Computed values

Within HSE06, CdZn₂Sn₃N₆ in #7 is found to have a calculated smallest direct band-gap energy Eg,dir of 1.15 eV and a calculated band gap including spin-orbit coupling of 1.15 eV.